Y₆AsSe₅ (C2/m), neutral Se-site vacancy (V(Se)) (site 2 of 3), periodic cell with 36 atoms by HSEsol => density of states within about 0.4 eV of the Fermi energy 0.418 states/eV per atom
Sc6SbAs3S2 (P-1), neutral As-on-Sc antisite (next to 3 As and 3 S), 36-atom cell by HSE06 hybrid DFT => density of states within about 0.4 eV of the Fermi energy 0.266 states/eV per atom
MgY₃O (C2/m) by r²SCAN-L => density of states within about 0.4 eV of the Fermi energy 0.669 states/eV per atom
D022 TaPd₃ (I4/mmm), Ca dopant on a Pd site (Ca(Pd)) (site 2 of 2), substitution level 1/27 by DFT (PBEsol) => density of states within about 0.4 eV of the Fermi energy 0.459 states/eV per atom
GdFe₂ (Fd3̄m), Al dopant on a Fe site (Al(Fe)), substitution level 1/16 by DFT (PBEsol) => density of states within about 0.4 eV of the Fermi energy 1.144 states/eV per atom, spin polarisation of the electronic states near the Fermi level -32.59 %, largest local magnetic moment (spin contribution) 6.762 μ_B
MgTi₂Rh₃ (P4/mmm) by HSE06 hybrid DFT => density of states within about 0.4 eV of the Fermi energy 0.499 states/eV per atom
ScPd₁₄Zn (P4/mmm), Au dopant on a Pd site (Au(Pd)) (site 2 of 5), dopant: Au, 3.57% by r2SCAN meta-GGA => density of states within about 0.4 eV of the Fermi energy 0.984 states/eV per atom
anticotunnite dimagnesium silicide, Sn dopant on a Mg site (Sn(Mg)) (12-fold site), substitution level 1/16 by OFR2 => density of states within about 0.4 eV of the Fermi energy 0.226 states/eV per atom
tetragonal VIr, Sn dopant on an Ir site (Sn(Ir)), substitution level 1/16 by HISS => density of states within about 0.4 eV of the Fermi energy 0.444 states/eV per atom
Ta₃Nb₂CrC₆ (P3m1) by DFT (PBEsol) => density of states within about 0.4 eV of the Fermi energy 0.406 states/eV per atom, spin polarisation of the electronic states near the Fermi level 15.86 %, largest local magnetic moment (spin contribution) 1.575 μ_B
disilicon carbide (I4₁/amd), Ge dopant on a C site (Ge(C)), substitution level 1/10 by r²SCAN+D3(BJ)-ATM => density of states within about 0.4 eV of the Fermi energy 0.107 states/eV per atom
Si₆CGe₅ (Pm), H dopant on a Ge site (H(Ge)) (site 2 of 5), substitution level 1/20 by r2SCAN meta-GGA => density of states within about 0.4 eV of the Fermi energy 0.134 states/eV per atom
Lu₆In₂O (Fm3̄m) by TM => density of states within about 0.4 eV of the Fermi energy 0.854 states/eV per atom
Zr3Au (P4/mmm) by r2SCAN meta-GGA => density of states within about 0.4 eV of the Fermi energy 0.791 states/eV per atom
Sn₂Mo₂S₇Te (Cm), Nb dopant on a Mo site (Nb(Mo)), substitution level 1/6 by DFT (PBEsol) (remark: doubtful: the cell isn't fully relaxed) => density of states within about 0.4 eV of the Fermi energy 0.396 states/eV per atom
Sr₂Ni₂As₂N (C2/m), Ge dopant on an As site (Ge(As)), substitution level 1/8 by HISS => density of states within about 0.4 eV of the Fermi energy 0.356 states/eV per atom